Computed values

r²SCAN run on Sc2ZrZn3 (P4/mmm) finished: net magnetic moment = 0.09 μB/atom
r2SCAN+rVV10 run on Sr₃BiP (Pnma, no. 62) finished: volume = 36.9 Å³/atom
r²SCAN run on Sc2Cu3 (Fdd2) finished: colour CIELAB (L*) = 81, colour CIELAB (a*) = 3, colour CIELAB (b*) = 17, colour CIELAB (C*) = 17
r2SCAN+rVV10 run on CmOBr (P4/nmm, no. 129) finished: mean Bader basin volume (Cm) = 18.1 Å³, mean Bader basin volume (O) = 11.8 Å³, mean Bader basin volume (Br) = 31.3 Å³
r²SCAN run on Ca2Pt4Ga3As (P-4m2) finished: absorption of a small sphere in water (400 to 700 nm) = 25 μm²/μm³, absorption of a small sphere in water (700 to 1350 nm) = 3.5 μm²/μm³
r²SCAN run on NiInPaS₃ (Cmcm, no. 63) finished: mean electron effective mass = 7.40 m_e
r2SCAN+rVV10 run on NaPbNpBr₆ (P-31c, no. 163) finished: energy above hull = 55 meV/atom, cohesive energy = 3.57 eV/atom, density = 5.11 g/cm³, formation energy with spin-orbit coupling = -1.506 eV/atom
HSE06 run on KMnFeCl₆ (P312, no. 149) finished: calculated least direct gap = 2.33 eV